Calculated properties

[transition-state theory on r²SCAN+rVV10] bare tungsten(110), (cyclopentadienyl)tris(dimethylamido)hafnium adsorbed on a full inhibitor layer of 1-octanethiol (bound by OctSH → C8H17S* + ½ H2; 6.1 per nm²), less one molecule per cell,, 1.48 nm² supercell, gas pressure 10 Pa (remark: not checked against measurements; with estimated vibrations): lg θ_eq for molecular adsorption at 250 °C, with no reactions considered = -10.4
[transition-state theory on optB88-vdW//r²SCAN+rVV10] TiN(100) (clean surface), MoCl5 adsorbed on a full inhibitor layer of 2,2,6,6-tetramethyl-3,5-heptanedione (enol) (bound by Hthd → C11H19O2* + ½ H2; 1.7 per nm²), 1.78 nm² supercell, gas pressure 10 Pa (remark: not checked against measurements; with estimated vibrations): lg θ_eq for molecular adsorption at 400 °C, with no reactions considered = 0.0
[transition-state theory on rev-vdW-DF2//r²SCAN+rVV10] disordered RuO2 on Ru(0001) with an OH density of 3.8 nm⁻² (ruthenium native-oxide model), bis(ethylcyclopentadienyl)ruthenium adsorbed on a full inhibitor layer of acetylacetone (enol) (bound by Hacac + OH* → C5H7O2* + H2O; 2.5 per nm²), less one molecule per cell,, 1.57 nm² supercell, gas pressure 10 Pa (remark: not checked against measurements; its electronic state is in doubt; one patch of a glass that a learned potential made; with estimated vibrations): lg θ_eq for molecular adsorption at 250 °C, with no reactions considered = -4.5
[transition-state theory on rev-vdW-DF2//r²SCAN+rVV10] bare Cu(111), Si(NCO)4 adsorbed, 0.88 nm² cell, gas at 10 Pa (remark: this method missed its lab check on desorption): lg θ_eq for molecular adsorption at 250 °C, with no reactions considered = -9.0